We ran r2SCAN on Ta at the Σ7 (321)[-111] symmetric tilt grain boundary in fcc Cu (one solute atom per 0.96 nm²) (remark: this method missed its lab check) and found that its segregation energy from a substitutional site in bulk Cu (negative if bound) (most stable site) is -0.78 eV.